With PET-OMAD-S (machine-learned potential), we obtain for Ta2NbRu (P4/mmm) (-2.25% biaxial strain in the (100) plane) an energy relative to the unstrained cell of 16.60 meV/atom and a mean in-plane stress, positive in tension of -7.660 GPa.
Calculations on rhombohedral Mg$_{2}$Cd$_{3}$S$_{3}$Se$_{2}$ (No. 160) (biaxially strained by +1.5% in the (0001) plane) with PBEsol yield an energy relative to the unstrained cell of 3.222 meV/atom and a mean in-plane stress, positive in tension of 1.357 GPa.
Calculations on NaLi2YP2 (P-3m1) with MACE-MPA-0 (machine-learned potential) yield a lowest optical phonon at the zone centre (negative if imaginary) of 134.2 cm⁻¹.
With PBEsol, we obtain for monoclinic Sr$_{4}$SnPbO$_{8}$ (No. 12) (same cell size and shape as Sr$_{4}$TiSnO$_{8}$) (remark: without LO-TO splitting) a top optical phonon of 828 cm⁻¹.
Calculations on cubic Pt$_{7}$Ni (No. 225) with EAM (force field) yield a longitudinal speed of sound in a polycrystal of 4.312 km/s, a transverse speed of sound in a polycrystal of 1.899 km/s and an elastic Debye temperature of 261.9 K.
Calculations on orthorhombic TaMoCN (No. 44) with rMS-RPBEl yield an energy of formation of -0.52 eV per atom.
Calculations on In2O3 (R-3) (+1.5% shear strain between [11-20] and [1-100]) with r2SCAN yield a mean distance to the nearest neighbour of 2.118 Å, a shortest distance from In to its first shell of neighbours of 2.099 Å and a longest distance from In to its first shell of neighbours of 2.345 Å.
With PBEsol+D3, we obtain for SrAg5 (F-43m) (on the lattice of LaAg5) a density of states within about 0.2 eV of the Fermi level of 0.512 states/eV per atom.
With PBEsol, we obtain for rhombohedral Cs$_{2}$SnS$_{2}$O$_{8}$ (No. 166) an energy of formation of -1.72 eV per atom.
With PBEsol, we obtain for tetragonal Ta$_{2}$MoNi (No. 123) (remark: without LO-TO splitting) a top optical phonon of 245 cm⁻¹.
Calculations on tetragonal Pd$_{5}$AlGe (No. 123) with r2SCAN yield a density of 9.809 g/cm³, a mean distance to the nearest neighbour of 2.565 Å, a lattice constant a of 3.964 Å, a lattice constant c of 6.805 Å and a mean distance from the Al site to its 12 nearest neighbours of 2.757 Å.
With PBEsol, we obtain for cubic Sn$_{6}$SiO$_{8}$ (No. 216) (at p = 7.5 GPa) a lowest optical phonon at the zone centre (negative if imaginary) of -84.07 cm⁻¹.
Calculations on greenockite (cadmium sulfide) (-1% axial strain in the [0001] direction) with AM05 (remark: doubtful) yield a static permittivity of 9.5. Measurements on unstrained CdS (hexagonal, P63mc) find a static permittivity of 8.9 (single crystal).
With PBEsol, we obtain for trigonal CsKHfF$_{6}$ (No. 149) a static permittivity of 6.3.
Calculations on trigonal NbWSSe$_{3}$ (No. 156) (at p = 8 GPa) with GFN1-xTB (tight binding) yield a volume of 16.0 Å³ per atom.
Calculations on monoclinic Na$_{3}$LiSr$_{2}$O$_{4}$ (No. 8) (biaxially strained by +2% in the (100) plane) with RS-DDH yield a theoretical smallest direct gap of 5.616 eV.
With PBEsol+D3(BJ), we obtain for cubic lithium oxide (Li$_{2}$O) (No. 225) a theoretical smallest direct gap of 5.445 eV.
Calculations on tetragonal lanthanum vanadate (LaVO$_{4}$) (No. 88) with PBEsol yield a lowest optical phonon at the zone centre (negative if imaginary) of 104.1 cm⁻¹, a mean lattice thermal conductivity at 300 K of 4.685 W/(m K), a lattice thermal conductivity across the c axis at 300 K of 5.037 W/(m K), a lattice thermal conductivity along the c axis at 300 K of 3.981 W/(m K) and a mean lattice thermal conductivity at 300 K with a single isotope of each element of 4.688 W/(m K).
Calculations on trigonal ordered Sn$_{0.5}$Ge$_{0.25}$Si$_{0.25}$ (No. 156) with BEEF-vdW yield a density of states within about 0.2 eV of the Fermi level of 0.159 states/eV per atom.
Calculations on InGaSe2 (P21/m) with r2SCAN+SOC yield a volume of 31.2 Å³ per atom.
With r2SCAN, we obtain for orthorhombic InAl$_{2}$As$_{3}$ (No. 44) (at p = 2 GPa) a theoretical smallest direct gap of 1.800 eV.
With PBEsol, we obtain for monoclinic scandium(III) telluride (Sc$_{2}$Te$_{3}$) (No. 11) (remark: without LO-TO splitting) a top optical phonon of 265 cm⁻¹.
With HLE16, we obtain for orthorhombic NaBa$_{2}$TaO$_{5}$ (No. 71) (remark: doubtful) a mean electron mass of 1.24 electron masses.
Calculations on MgAu2ZnSn (P3m1) with HSE06 yield a lowest optical phonon at the zone centre (negative if imaginary) of 43.13 cm⁻¹.